1. gaseous Mo(iPr-amd)3, iPr-amd: N,N'-diisopropylacetamidinato: PBE0-D3(BJ) dipole moment 0.08 D, HOMO energy -4.26 eV, calculated HOMO-LUMO gap 4.00 eV, zero-point energy 1927.8 kJ/mol, standard entropy at 298 K 978 J/(mol K), harmonic wavenumber of the strongest infrared band 1576 cm-1